LAK on r²SCAN geometries gives an O atom (bonded to 3 In and 1 Zn; 2.59 Å from the defect) at an O vacancy holding two H (charge 0; as two H on metals; the missing O was bonded to 1 In and 2 Zn; nearest metals Zn at 2.0 Å, In at 2.0 Å, Zn at 2.3 Å, In at 3.2 Å and Ga at 3.5 Å) in amorphous In-Ga-Zn oxide (In:Ga:Zn = 3:1:2) (remark: such values missed their lab check; a learned potential made the glass) a ¹⁷O quadrupolar coupling constant C_Q of 1.81 MHz.

ωB97M-V//ωB97X-D3(BJ) predicts that the gas-phase oxidative addition of H2O to Pt(CH3)2(CO) to form PtH(CH3)2(OH)(CO) has an Eckart κ(T) for the highest transition state at T = 100 °C of 1.5, an Eckart κ(T) for the highest transition state at T = 200 °C of 1.3, an Eckart κ(T) for the highest transition state at T = 300 °C of 1.2 and an Eckart κ(T) for the highest transition state at T = 400 °C of 1.1.

HISS predicts that Au_Ga in zinc-blende AsGa (F-43m, No. 216) (net spin 2 μB at charge 0 and 1 μB at charge -1) (remark: the spin is unsure; this method missed its lab check) has a (0/1-) CTL above the VBM of 0.49 eV and a (0/1-) CTL below the CBM of 1.23 eV. Experimentally, AsGa (F-43m) has a defect level above the valence band of 0.05 eV (for Au, acceptor, Hall effect).

r2SCAN meta-GGA gives cleavage along the (110) plane of Pt2Si (I4/mmm, No. 139) (cut between atomic planes 1.39 Å apart, with Pt outermost on one side and Si on the other) a rigid decohesion energy at an opening of 0.15 Å of 0.162 J/m2, a rigid decohesion energy at an opening of 0.3 Å of 0.549 J/m2, a rigid decohesion energy at an opening of 0.38 Å of 0.799 J/m2, a rigid decohesion energy at an opening of 0.45 Å of 1.018 J/m2, a rigid decohesion energy at an opening of 0.6 Å of 1.470 J/m2 and a rigid decohesion energy at an opening of 0.8 Å of 2.017 J/m2.

DD-PBE0 on r²SCAN geometries gives a single interstitial Ir atom in a-Sc2O3 (charge +2, Fermi level at mid-gap, mean over cells' lowest sites) (remark: not checked against measurements; a learned potential made the glass) an E_sol (ref. free Ir atom) of -3.72 eV.

rev-vdW-DF2 predicts that P_Cl defect in a free-standing BiOCl monolayer (remark: such values missed their lab check) has a (2+/2-) CTL above the VBM of 1.92 eV, a (2+/2-) CTL below the CBM of 0.83 eV and a defect level ε(+2/-2) with respect to the vacuum level of -5.74 eV.

r²SCAN with HSE06 band edges gives Re_Al in Al3N4Y (Cm, No. 8) (an ordered alloy, on the 2a site with 4 N neighbours at a mean 1.96 Å) (remark: spin-orbit coupling matters here, and is left out; less sure for a partly filled d or f shell; the host's gap may be too narrow) a (0/1-) CTL above the VBM of 2.85 eV and a (0/1-) CTL below the CBM of 0.86 eV.

DFT (PBEsol) predicts that the band of the N-C stretch of CH3 bonded to N (mixed with the C-C stretch of CH3 bonded to C; the 3rd highest in wavenumber of 3 such; 2 modes per cell) at the reacting site after the step N-H* + Hf(NEtMe)4 → N-Hf(NEtMe)3* + HNEtMe on AlN(10-10), with one NH2 on each top Al and one H on each top N (0.9 nm² cell) (remark: not checked against measurements; the product may have lower forms; rough, from few k-points) has an IIR per cell (in-plane, x + y) of 240 km/mol.

PBEsol ΔSCF on r²SCAN geometries predicts that the (Hf_Y + V_O) complex in C-type O3Y2 (charge -1, on the Y site with 6 O at 2.25 to 2.33 Å, atom: O with 3 Y at 2.25 to 2.28 Å and 1 Hf at 2.39 Å, 2.4 Å from the defect) (remark: such values missed their lab check) has a change in oxygen 1s binding energy from its perfect-crystal value of -0.31 eV.

r²SCAN+rVV10 predicts that the reaction P-O + HBr → P-Br + H-O of one molecule with one P-O bond in P-doped silica glass (PSG, atomic P/Si = 1/8, Si32P4O74 supercell) (at one 1.54 Å bond picked as typical, with the attacked P bonded to 4 O, and the leaving O to 1 P and 1 Si at an angle of 157° to the bond) (remark: this method missed its lab check on reaction energies; the glass is a bond-switching model) has an energy of reaction from the separated gas molecule and glass, negative when energetically favored of 1.08 eV.

harmonic transition-state theory on optB88-vdW//rev-vdW-DF2 gives the reaction CH3OH* → CH3O* + H* on Ru(10-15) precovered with 1.8 PhEt per nm² (1.69 nm² cell, PhEt: ethylbenzene) (remark: the same calculation in rev-vdW-DF2 missed its lab check on clean surfaces' barriers) a lg(k_fwd/s⁻¹) at 200 °C of 10.1, a lg(k_fwd/s⁻¹) at 300 °C of 10.5, a lg(k_fwd/s⁻¹) at 400 °C of 10.8 and a log10(k_rev/s⁻¹) at 300 °C, per site at unit coverages of 0.4.

rev-vdW-DF2 predicts that NH3* → NH2* + H* on Rh(211) at an hfac precoverage of 1.7 nm⁻² (1.78 nm² cell, hfac: hexafluoroacetylacetonate) (remark: not checked against measurements; the layer has a lower arrangement that the search missed; the search may have missed a lower arrangement of the layer) has a ΔrE for separately adsorbed species of 0.02 eV.

PBEsol on HSE06 geometries predicts that the (Na_Sr + Sc_Ti) complex in antiferrodistortive O3SrTi (charge -1, spin 1/2, about C1 symmetry, nucleus: O with 1 Ti at 1.88 Å, 1 Sc at 2.06 Å, 1 Na at 2.70 Å and 2 Sr at 2.70 to 2.87 Å, 2.53 Å from the atom with the most spin) (remark: this charge is never the stable one; some of the distortion may be the host's own) has an isotropic ¹⁷O hyperfine constant A_iso of -12.3 MHz, an A_dip(¹⁷O) (A∥ = A_iso + 2A_dip) of -22.2 MHz, a ¹⁷O nuclear quadrupole coupling e²Qq/h of -2.62 MHz and an atomic spin population (Voronoi partitioning) of 0.147 electrons.

rev-vdW-DF2 gives the CH(O)CH2CH2CHCHCH2CH2CH ring adsorbed on Pt(111) a shortest interfacial O–Pt bond, adsorbate O to surface Pt of 2.03 Å, a shortest interfacial C–Pt bond, adsorbate C to surface Pt of 2.09 Å, an adsorbate O–C bond length of 1.42 Å and a d_max(C-C) within the adsorbate of 1.54 Å.

r²SCAN with HSE06 band edges predicts that Bi_Se in zinc-blende SeZn (F-43m, No. 216) (remark: spin-orbit coupling matters here, and is left out; a charge may not be stable; the host's gap may be too narrow; this method missed its lab check) has a (2+/1+) CTL above the VBM of 0.05 eV and a (2+/1+) CTL below the CBM of 2.37 eV.

r2SCAN meta-GGA gives the 12 non-hydroxyl O atoms (those within 4 Å of the defect) at interstitial H (charge -1; as a hydroxyl; nearest metals Ga at 2.4 Å, Zn at 2.5 Å, Zn at 3.1 Å, Ga at 3.1 Å and Zn at 3.2 Å) in amorphous Ga-Zn oxide (Ga:Zn = 2:1) (remark: not checked against measurements; a learned potential made the glass; it may ionize in a larger cell; metals trap two of the electrons; without the cell's charged background, about 0.2 eV higher per unit of positive charge) a mean O 1s binding energy shift in the initial-state approximation, relative to the same atoms without the defect of -0.20 eV.

r2SCAN meta-GGA gives interstitial Cl diffusion in AlN2Ti (I41/amd, No. 141) (at rest Cl takes a site of N and pushes that atom out, at the highest saddle for diffusion in three dimensions, Cl next to 2 Al and 2 Ti and 4 N, host N displaced off the lattice sites) a lower vibrational energy ħω of Cl perpendicular to the migration path (host atoms fixed) of 60 meV and a higher vibrational energy ħω of Cl perpendicular to the migration path (host atoms fixed) of 64 meV.

r2SCAN meta-GGA gives a single C atom inserted into amorphous Ta50Si20N30 (in one cell, at the highest saddle of the easiest endless path, with nearby atoms Si 1.91, Ta 2.11, Ta 2.15, Ta 2.33, Ta 2.53 Å away) (remark: a learned potential made the glass; no mode is imaginary here, as the unstable one also moves the host) a C vibrational frequency (frozen host, lowest of three modes) of 180 1/cm, a frequency of the second-lowest of the three carbon vibrational modes with the host held fixed of 536 1/cm and a frequency of the highest of three localized C vibrations with the host held fixed of 627 1/cm.

binary-encounter-Bethe (BEB) theory on G0W0 levels//ωB97X-D3(BJ) predicts that gaseous WOI2 (name: diiodooxotungsten) (remark: not checked against measurements) has a total electron-impact ionization cross section at 10 eV of 0.203 Å², a total electron-impact ionization cross section at 12 eV of 1.59 Å², a total electron-impact ionization cross section at 15 eV of 4.66 Å², a total electron-impact ionization cross section at 20 eV of 8.96 Å², a total electron-impact ionization cross section at 30 eV of 13.9 Å² and a total electron-impact ionization cross section at 50 eV of 16.9 Å².

r²SCAN+rVV10//rev-vdW-DF2 gives the fragmentation of surface-bound Si3H8 into SiH3SiH2 and SiH3 adsorbates on Si-terminated TaSi2(10-12) after preadsorption of 6.5 × 10¹⁴ I atoms/cm² (1.53 nm² cell) (remark: not checked against measurements; the surface itself rearranges; an adsorbed state may be short-lived; it may split as it lands; the layer rearranges into a higher form than its reference, and a lower one may exist; the search may have missed a lower arrangement of the layer) a ΔrE for separately adsorbed species of 1.57 eV.

r2SCAN meta-GGA gives a Zn atom (bonded to 4 O at 1.97 to 2.04 Å) in amorphous In-Zn oxide (In:Zn = 2:1) (defect-free, quenched sample 7) (remark: such values missed their lab check; a learned potential made the glass) a nuclear quadrupole coupling constant C_Q of ⁶⁷Zn of 13.9 MHz and an EFG tensor asymmetry of 0.49.

r2SCAN meta-GGA gives Hg_Ti in rutile (O2Ti) (net spin 0 μB at charge 0 and 1 μB at charge -1, in a metastable form at charge -1) (remark: one charge is never the lowest (negative U); one charge would lose its carrier to a band; depends on the cell's size; such energies were too low in their lab check) an E_opt (vertical), electron photoionization to the conduction band from charge -1 of 0.20 eV.

r²SCAN+rVV10 with HSE06 band edges predicts that Cr_i in rhombohedral Bi2Se3 (R-3m, No. 166) (with the pure elements as reservoirs) (remark: a lower state may be missing; not checked against measurements) has a defect formation energy E^f for a mid-gap Fermi level of -0.41 eV and a most stable charge state with the Fermi level at midgap of 2 e.

DD-r²SCAN predicts that the (In_Hf + H_i) complex in monoclinic HfO2 (net spin 1 μB at charge -1 and 0 μB at charge -2, in a metastable form at charge -1) (remark: one charge is never the lowest (negative U); the pair isn't bound at some charges; such values missed their lab check) has a luminescence band width at 0 K for capture of an electron by the defect with charge -1 of 0.66 eV.